Simulation summary

With r2SCAN meta-GGA, we obtain for AuCu13Gd14O42 [R-3] (remark: the magnetic order is undecided) a largest local moment of 6.86 μ_B and a magnetisation μ_0M of 0.00 T.